Computed values

Compound; Space group; Theory; Result
VS2; I-4m2, no. 119; DFT (r2SCAN); "saturation magnetic polarisation Js 0.21 T; spin polarization of the density of states at the Fermi level 100 %"
Rb3Pb2SnCl9; P-3m1; r²SCAN+rVV10; "avg. Bader charge (Rb) 0.91 e; avg. Bader charge (Pb) 1.30 e; avg. Bader charge (Sn) 1.37 e; avg. Bader charge (Cl) -0.75 e"
Sn4AuSe2S; P2/m, no. 10; r²SCAN+rVV10; Fermi-level DOS including spin-orbit effects 0.29 per eV per atom
Pd5Rh; Cmmm, no. 65; DFT (r2SCAN); "plasma frequency 5.98 eV; root mean square (RMS) electron velocity on the Fermi surface 4.27 ×10⁵ m/s; resistivity–mean free path product (ρλ) 7.50 ×10⁻¹⁶ Ω m²; minimum plasma energy ħω_p 5.52 eV; maximum plasma frequency 6.31 eV; ρλ product along the best axis 6.63 ×10⁻¹⁶ Ω m²"
Sn2SeS; Pmc2_1, no. 26; r²SCAN+rVV10; "C44 22.6 GPa; C55 22.7 GPa; C66 36.4 GPa"
V10Ge7; P-31m, no. 162; DFT (r2SCAN); "C11 283 GPa; C12 63.5 GPa; C13 39.2 GPa; C33 275 GPa; C44 89.5 GPa; C15 16.5 GPa"
Bi4La5Se; Immm, no. 71; r²SCAN+rVV10; "C44 19.4 GPa; C55 61.6 GPa; C66 20.2 GPa"
Pt2Ti3Si3; Cmcm, no. 63; DFT (r2SCAN); average volume per atom 15.0 A^3/atom
C8H16N2O2; P2_1/c, no. 14; r²SCAN+rVV10; C46 1.9 GPa
BaSrCu3AmO6; P4mm; DFT (r2SCAN); size of the spin moment per americium atom with spin-orbit interaction included 5.17 μB
Ta6Bi2O19; P6_3/mcm, no. 193; DFT (r2SCAN); g(EF) 0.011 per eV per atom
PuCuBaSe3; Cmcm, no. 63; r²SCAN+rVV10; electron effective mass 5.70 m_e
Ru2SrGeN; Cmcm, no. 63; DFT (r2SCAN); "plasma frequency 3.46 eV; root mean square (RMS) electron velocity on the Fermi surface 3.74 ×10⁵ m/s; resistivity–mean free path product (ρλ) 16.4 ×10⁻¹⁶ Ω m²; minimum plasma energy ħω_p 3.36 eV; maximum plasma frequency 3.58 eV; ρλ product along the best axis 14.8 ×10⁻¹⁶ Ω m²"
Au2Mg3Sc; Pmc2_1, no. 26; DFT (r2SCAN); "energy width ΔE of the hyperbolic window 0.00 eV; average interband dielectric loss factor ε″ over the 800–2500 nm band 48"
RhSr3KO6; R-3c, no. 167; r²SCAN shifted to the HSE06 gap; "computed energy difference ΔE (absorption onset minus band gap) 0.07 eV; E_onset (direct absorption, α = 10/μm) 1.53 eV; α_dir(589 nm) 7.4 per μm; photovoltaic efficiency limit of a 0.5 μm film from direct optical transitions 29.1 %"
PuPbRb2Se4; P2/m, no. 10; r²SCAN+rVV10; average volume per atom 32.0 A^3/atom